Simulation summary

When SrNi3 (R-3m) is calculated with r²SCAN (remark: the magnetic order is undecided), the largest atomic magnetic moment is 0.55 Bohr magnetons, the volume magnetization μ0M is 0.20 T, the abs(P(EF)) is 58 % and the energy gain of the FM state over the most stable alternative spin configuration is 1 meV per magnetic atom. When quadruple perovskite Cr₄Cu₃YO₁₂ is calculated with r2SCAN+U, the largest atomic magnetic moment is 2.21 Bohr magnetons, the volume magnetization μ0M is 0.00 T and the energy gain of the FM state over the most stable alternative spin configuration is -120 meV per magnetic atom. When CuSr₂F₆ (#64) is calculated with r2SCAN+rVV10 (remark: the magnetic order is undecided), the largest atomic magnetic moment is 0.76 Bohr magnetons, the volume magnetization μ0M is 0.10 T and the energy gain of the FM state over the most stable alternative spin configuration is 0.0 meV per magnetic atom. We ran r²SCAN on MnPaSi₂ (#62) and found that its largest atomic magnetic moment is 2.62 Bohr magnetons, its volume magnetization μ0M is 0.00 T, its abs(P(EF)) is 0.00 % and its energy gain of the FM state over the most stable alternative spin configuration is -18 meV per magnetic atom. We ran r²SCAN on Ir₃Co₄ (#71) and found that its largest atomic magnetic moment is 2.06 Bohr magnetons, its volume magnetization μ0M is 0.00 T, its abs(P(EF)) is 0.00 % and its energy gain of the FM state over the most stable alternative spin configuration is -5 meV per magnetic atom. When Ni₆MnHf (#225) is calculated with r²SCAN, the largest atomic magnetic moment is 3.70 Bohr magnetons, the volume magnetization μ0M is 0.67 T, the abs(P(EF)) is 10 % and the energy gain of the FM state over the most stable alternative spin configuration is 169 meV per magnetic atom. We ran r²SCAN on GaV₆Si (#200) and found that its largest atomic magnetic moment is 0.27 Bohr magnetons, its volume magnetization μ0M is 0.26 T, its abs(P(EF)) is 41 % and its energy gain of the FM state over the most stable alternative spin configuration is 6 meV per magnetic atom. We ran r²SCAN on InDy₅Ge₂ (#140) (remark: 4f moments left out; the magnetic order is undecided) and found that its largest atomic magnetic moment is 0.05 Bohr magnetons, its volume magnetization μ0M is 0.04 T and its abs(P(EF)) is 2 %.